gaseous Te(vinyl)2, name: divinyltellurium by ωB97M-V//ωB97X-D3(BJ) (remark: the ion is at best metastable) => r.m.s. radius of the attached electron's orbital in the geometry-optimised anion 2.3 Å
gaseous MnCl(CO)3, name: tricarbonylchloromanganese by ωB97M-V//ωB97X-D3(BJ) => r.m.s. radius of the attached electron's orbital in the geometry-optimised anion 1.5 Å